DFT results

Q: What does r2SCAN give for ZrFe6Sn6 [P6/mmm]?
A: The wavelength of the dip in R(λ) is 480 nm and the reflectance at the dip is 47 %.

Q: What does r2SCAN give for NiPtCuGa [F-43m]?
A: The wavelength of the dip in R(λ) is 620 nm and the reflectance at the dip is 51 %.

Task: estimate the r2SCAN result for orthorhombic Au2Mg [Cmcm].
Answer: wavelength of the dip in R(λ) 400 nm and reflectance at the dip 34 %

Task: estimate the r2SCAN result for monoclinic Ga2Zn8Au [C2/m].
Answer: wavelength of the dip in R(λ) 610 nm and reflectance at the dip 75 %

Q: What does r2SCAN give for cubic Ni9Co7 [Pm-3m]?
A: The wavelength of the dip in R(λ) is 620 nm and the reflectance at the dip is 58 %.

Q: What does r2SCAN give for tetragonal Pt2La5As [I4/mcm]?
A: The wavelength of the dip in R(λ) is 480 nm and the reflectance at the dip is 32 %.

Q: What does r²SCAN+rVV10 give for hexagonal PdBa2 [P63mc]?
A: The wavelength of the dip in R(λ) is 460 nm and the reflectance at the dip is 33 %.

Q: What does r2SCAN give for tetragonal Cu2SrP4 [I4/mmm]?
A: The wavelength of the dip in R(λ) is 550 nm and the reflectance at the dip is 28 %.

Task: estimate the r2SCAN result for tetragonal ZnAg4Ba5 [P4/mmm].
Answer: wavelength of the dip in R(λ) 620 nm and reflectance at the dip 25 %

Q: What does r2SCAN give for rhombohedral Ta3ZrCa4N8 [R-3m]?
A: The wavelength of the dip in R(λ) is 660 nm and the reflectance at the dip is 13 %.

Task: estimate the r2SCAN result for monoclinic ZnPt5Y4 [C2/m].
Answer: wavelength of the dip in R(λ) 580 nm and reflectance at the dip 45 %

Task: estimate the r2SCAN result for tetragonal AuRu2Ti3 [P4/mmm].
Answer: wavelength of the dip in R(λ) 510 nm and reflectance at the dip 51 %

Q: What does r2SCAN give for tetragonal AuPt4Y2Ge3 [P-4m2]?
A: The wavelength of the dip in R(λ) is 480 nm and the reflectance at the dip is 39 %.

Task: estimate the r2SCAN result for tetragonal ZnHfSc2N [P4/mmm].
Answer: wavelength of the dip in R(λ) 610 nm and reflectance at the dip 44 %

Task: estimate the r²SCAN+rVV10 result for zinc-blende GaBi [F-43m].
Answer: wavelength of the dip in R(λ) 480 nm and reflectance at the dip 38 %

Q: What does r2SCAN give for tetragonal PtIrZrMg [I-4m2]?
A: The wavelength of the dip in R(λ) is 410 nm and the reflectance at the dip is 44 %.

Task: estimate the r2SCAN result for SrMgSn [P-62m].
Answer: wavelength of the dip in R(λ) 410 nm and reflectance at the dip 53 %

Task: estimate the r2SCAN result for hexagonal In2Rh3Ba [P6/mmm].
Answer: wavelength of the dip in R(λ) 700 nm and reflectance at the dip 53 %

Task: estimate the r²SCAN+rVV10 result for tetragonal GaBaSbF [P4/nmm].
Answer: wavelength of the dip in R(λ) 440 nm and reflectance at the dip 30 %

Task: estimate the r2SCAN result for rhombohedral Pt3Sc4Ge [R-3m].
Answer: wavelength of the dip in R(λ) 440 nm and reflectance at the dip 33 %

Q: What does r2SCAN give for LiIrAl2 [Fm-3m]?
A: The wavelength of the dip in R(λ) is 520 nm and the reflectance at the dip is 34 %.

Task: estimate the r²SCAN+rVV10 result for La4PTe2Se [P2/m].
Answer: wavelength of the dip in R(λ) 650 nm and reflectance at the dip 11 %

Q: What does r2SCAN give for tetragonal RuPaPH [P4/nmm]?
A: The wavelength of the dip in R(λ) is 570 nm and the reflectance at the dip is 46 %.

Q: What does r2SCAN give for tetragonal Ga8In2Cu [P4/mmm]?
A: The wavelength of the dip in R(λ) is 510 nm and the reflectance at the dip is 81 %.